Calculated properties

Within rSCAN, HfZr2NbO8 in P2/m (remark: doubtful: it includes the strain energy of another functional's geometry) is found to have a formation energy per atom of -3.48 eV/atom.
Within DFT-LDA, hexagonal HfO$_{9}$Si$_{3}$Sr in P$\bar{6}$c2, No. 188 (remark: doubtful: it includes the strain energy of another functional's geometry) is found to have a formation energy per atom of -3.32 eV/atom.
orthorhombic ordered Sn$_{0.25}$Ge$_{0.75}$S in Cmmm, No. 65 was studied in SevenNet-l3i5 (machine-learned potential), where its formation energy per atom equals -0.24 eV/atom.
Within revTPSS, trigonal AlAsIn$_{2}$Sb$_{2}$ in P3m1, No. 156 (remark: doubtful: it includes the strain energy of another functional's geometry) is found to have a formation energy per atom of -0.08 eV/atom.
trigonal ordered Sn$_{0.25}$Si$_{0.25}$Ge$_{0.5}$ in P3m1, No. 156 (P3m1 order with 17% unlike pairs) was studied in SevenNet-0 (machine-learned potential), where its formation energy per atom equals 0.05 eV/atom.
monoclinic SeSnTeZn in Pm, No. 6 was studied in rVV10, where its formation energy per atom equals -0.34 eV/atom.
Within PET-OMat-S (machine-learned potential), rhombohedral HgPbSeTe in R3m, No. 160 is found to have a formation energy per atom of -0.26 eV/atom.
InCuO in C2/m was studied in DFT (PBE), where its formation energy per atom equals -0.43 eV/atom.
Within WC, cubic NbN (niobium mononitride) in Fm$\bar{3}$m, No. 225 (remark: doubtful: it includes the strain energy of another functional's geometry) is found to have a formation energy per atom of -1.18 eV/atom. As measured, NbN (phase not stated) has a formation enthalpy of -1.225 eV/atom (298.15 K).
orthorhombic AgGaSeTe in Fmmm, No. 69 was studied in DFT (PBE), where its formation energy per atom equals -0.19 eV/atom.
Within DFT (PBEsol), trigonal Hg$_{2}$Sb$_{2}$Te$_{5}$ in P$\bar{3}$m1, No. 164 (P-3m1 order with 43% unlike pairs) is found to have a formation energy per atom of -0.08 eV/atom.
tetragonal CaCl$_{2}$Cs$_{2}$H$_{2}$ in P4/mmm, No. 123 was studied in PBE+D3(BJ), where its formation energy per atom equals -1.35 eV/atom.
Within DFT (PBE), ZrTi3Si4 in Pmm2 (remark: doubtful: it includes the strain energy of another functional's geometry) is found to have a formation energy per atom of -0.50 eV/atom.
hexagonal BiMg$_{2}$ in P$\bar{6}$m2, No. 187 was studied in r2SCAN meta-GGA, where its formation energy per atom equals 0.03 eV/atom.
rhombohedral Au$_{4}$Y$_{3}$ in R$\bar{3}$, No. 148 was studied in SevenNet-0 (machine-learned potential), where its formation energy per atom equals -0.91 eV/atom.
Within DFT (PBEsol), B20 cobalt monogermanide (remark: doubtful: it includes the strain energy of another functional's geometry) is found to have a formation energy per atom of -0.29 eV/atom.